{"compound": "SiSSe", "system": "sheet", "method": "GGA-PBE", "average electron effective mass [m0]": 0.25}
{"compound": "CdCuS2", "space_group": "P3m1", "system": "(11-20) surface, 5.7 Å film", "method": "GGA-PBE", "D(E) averaged from about 0.2 eV below to about 0.2 eV above EF [states/eV per atom]": 0.813}
{"compound": "(010)-oriented NiCu₂ surface", "space_group": "#71", "system": "d_slab = 14.1 Å", "method": "EAM (force field)", "E_surf [J/m^2]": 2.45}
{"compound": "ordered In₀.₈Ga₀.₂Sb₀.₈As₀.₂", "space_group": "#44", "method": "SevenNet-0 (machine-learned potential)", "Voigt–Reuss–Hill shear modulus [GPa]": 13.13, "Young's modulus (Voigt–Reuss–Hill average) [GPa]": 35.31, "highest Γ-point phonon frequency of the simulation cell [cm^-1]": 187.4, "excess enthalpy over a mechanical mixture of Imm2 In₄GaAs₅ and Imm2 In₄GaSb₅ [meV atom⁻¹]": 9.777, "VRH Poisson's ratio": 0.344, "Vickers hardness (empirical model) [GPa]": 1.983}
{"compound": "WS₂O", "space_group": "#123", "method": "SCAN", "D(E) averaged from about 0.4 eV below to about 0.4 eV above EF [states/eV per atom]": 0.290}
{"compound": "(110)-oriented LuScP₂ surface", "space_group": "#123", "system": "d_slab = 10.9 Å", "method": "GGA-PBE", "remark": "doubtful: the gap is so narrow that the bands may be crossed or inverted", "theoretical lowest direct band-gap energy E_dir [eV]": 0.015}
{"compound": "Sc₂AlN₃", "space_group": "#12", "system": "neutral H interstitial defect, supercell of 36 atoms", "method": "LDA", "maximum change in position of a host atom [Å]": 0.265}
{"compound": "MoSi₇C₈", "space_group": "#160", "system": "substitutional N on the C site (site 1 of 8), dopant: N, 3.12%", "method": "GFN1-xTB (tight binding)", "D(E) averaged from about 0.4 eV below to about 0.4 eV above EF [states/eV per atom]": 0.142}
{"compound": "BiCuSeO", "space_group": "#129", "system": "substitutional As on the Se site, 1/8 substitution", "method": "GGA-PBE", "substitution energy [eV]": 0.95}
{"compound": "ordered In₀.₂₅Ga₀.₂₅Al₀.₅N", "space_group": "#111", "system": "neutral In vacancy, supercell of 64 atoms", "method": "HSE", "theoretical energy gap between occupied and unoccupied states [eV]": 1.116, "total spin moment per cell [μ_B]": 3, "maximum local spin moment [μ_B]": 0.515}
{"compound": "vulcanite (CuTe)", "space_group": "#59", "method": "PBE+D3(BJ)", "D(E) averaged from about 0.2 eV below to about 0.2 eV above EF [states/eV per atom]": 0.369, "average Fermi velocity [10⁵ m/s]": 6.774}
{"compound": "face-centered cubic Pd", "experiment": "bulk modulus = 180.8 GPa (300 K)", "method": "MACE-MPA-0 (machine-learned potential)", "bulk modulus [GPa]": 141}